Computed values

compound; space group; case; theory; DOS within ~0.2 eV of E_F [states/eV per atom]
La4CoTe2 (1 0 0) surface; I4/mmm, no. 139; 4.8 Å thick layer; r2SCAN; 1.141